First-principles data

hybrid DFT (HSE06) run on Cs4CrSe2S2 in C2 finished: average Se nearest-neighbor distance = 2.356 Å, average S nearest-neighbor distance = 2.186 Å
DFT (r2SCAN) run on Ba₂VSe₄ (barium vanadium selenide) in P2₁/m finished: average Se nearest-neighbor distance = 2.333 Å
DFT (r2SCAN) run on Sn₃SiSe₆O₂ in C222 finished: average Se nearest-neighbor distance = 2.503 Å
hybrid DFT (HSE06) run on Ba₂Ag₂Cu₂SeS₃ in Cm finished: average Se nearest-neighbor distance = 2.298 Å, average S nearest-neighbor distance = 2.179 Å